Simulation summary

orthorhombic LaBiO$_2$IBr (space group Imm2) by vdW-DF-C09 (remark: doubtful: it includes the strain energy of another functional's geometry) -> mixing energy relative to LaBiO$_2$I$_2$ and LaBiO$_2$Br$_2$ in the P4mm structure 14.75 meV/atom
Ba3SiS5 (space group P-43m) by DD-r2SCANH -> calculated band gap 4.67 eV
orthorhombic In$_2$Ga$_2$As$_3$Sb (space group Pmm2), Hg-on-Ga substitution (next to 4 As), 1 in every 8 substituted by r²SCAN -> cell parameter a 4.249 Å, cell length b 8.486 Å, unit-cell parameter c 6.060 Å, average distance from the dopant site to its 4 nearest neighbors 2.655 Å, volumetric strain based on volume per atom 1.059 %
trigonal SrSiV$_2$O$_8$ (space group P$\bar{3}$), neutral Cu interstitial, 36-atom simulation cell by GGA-PBEsol -> total spin magnetic moment of the cell 1 μB